B1 magnesium oxide, complex of Mg-site Li and Mg-site Li (Li_Mg–Li_Mg), charge -1, spin 1/2, about C2v symmetry, nucleus: Mg with 6 O at 2.04 to 2.13 Å, 2.1 Å from the atom with the most spin, mean of 2 alike | DD-PBE0 on HSE06 geometries (remark: HSE06, which gave the structure, may spread the hole too far; the isotropic part lacks core polarization) | ²⁵Mg isotropic hyperfine coupling constant 3.73 MHz | axial component b of the ²⁵Mg hyperfine tensor (A_∥ = A_iso + 2b) -0.67 MHz